Compound & Case & Method & Remark & Result \\
\hline
TaSi2/Si(110), with segregated Li & - & r2SCAN with HSE06 band edges & this method failed its lab check & Schottky barrier Φ_n 0.29 eV; Schottky barrier Φ_p 0.83 eV \\
Ag(001)/diamond-type C(110) & - & r2SCAN+rVV10 with HSE06 band edges & - & Schottky barrier Φ_n 3.87 eV \\
1L HfSe2 supported on Zn(0001) & - & r2SCAN+rVV10 with HSE06 band edges & this method failed a lab check: a barrier's change between two contacts, against spectra & Schottky barrier Φ_n 0.207 eV; Schottky barrier Φ_p 0.929 eV \\
P4/nmm ZrSiS(001) on Pm-3m SrZrO3(110) & - & r2SCAN+rVV10 with HSE06 band edges & this method failed a lab check: a barrier's change between two metals on one substrate & Schottky barrier Φ_n 1.42 eV; Schottky barrier Φ_p 3.43 eV \\
C49-TiSi2/F-terminated diamond(100) & - & r2SCAN with HSE06 band edges & this method failed its lab check & Schottky barrier Φ_n 0.66 eV; Schottky barrier Φ_p 4.64 eV \\
Nb2Se/AlSb(001) & - & r2SCAN with HSE06 band edges & this method failed its lab check & Schottky barrier Φ_n 0.95 eV; Schottky barrier Φ_p 0.62 eV \\
Hf4CuSi4 on Ge(001) & - & r2SCAN with HSE06 band edges & this method failed its lab check & Schottky barrier Φ_n 0.55 eV; Schottky barrier Φ_p 0.10 eV \\
HfNi2Si2/c-BN(001) & - & r2SCAN with HSE06 band edges & this method failed its lab check & Schottky barrier Φ_n 2.80 eV; Schottky barrier Φ_p 2.99 eV \\
NiP/InGaAs2(001) & - & r2SCAN with HSE06 band edges & this method failed its lab check & Schottky barrier Φ_n 0.03 eV; Schottky barrier Φ_p 0.49 eV \\
IrGa/AlSb(001) & - & r2SCAN with HSE06 band edges & this method failed its lab check & Schottky barrier Φ_n 1.09 eV; Schottky barrier Φ_p 0.48 eV \\
RuGa/O-terminated diamond(100) & - & r2SCAN with HSE06 band edges & this method failed its lab check & Schottky barrier Φ_n 2.92 eV; Schottky barrier Φ_p 2.38 eV \\
Ni2Ge/BeTe(110) & - & r2SCAN with HSE06 band edges & this method failed a lab check: a barrier's change between two contacts on one III–V crystal; this method failed a lab check: a barrier's change between two nitrides or other such compounds on Si or Ge & Schottky barrier Φ_n 1.84 eV; Schottky barrier Φ_p 0.57 eV \\
F interstitial at the C54-TiSi2(311)/Si(111) interface & sheet concentration of 1.3×10¹⁴ atoms/cm² & r2SCAN & another sort of site lies lower; an idealized interface; this method failed its lab check & Schottky barrier height for electrons, φ_Bn 0.30 eV; hole Schottky barrier height 0.48 eV \\
monoclinic Sc2Si2O7(010) with a tetragonal Mo5Si3(100) overlayer & - & r2SCAN+rVV10 with HSE06 band edges & this method failed a lab check: a barrier's change between two metals on one substrate & Schottky barrier Φ_n 1.99 eV; Schottky barrier Φ_p 4.39 eV \\
hexagonal BaNiO3(10-10) with a cubic LaMg2(111) overlayer & - & r2SCAN+rVV10 with HSE06 band edges & this method failed a lab check: a barrier's change between two metals on one substrate & Schottky barrier Φ_n 0.61 eV; Schottky barrier Φ_p 2.58 eV \\
rhombohedral MoS2(0001) with an orthorhombic CoGe2(201) overlayer & - & r2SCAN+rVV10 with HSE06 band edges & this method failed a lab check: a barrier's change between two metals on one substrate & Schottky barrier Φ_n 0.51 eV; Schottky barrier Φ_p 0.90 eV \\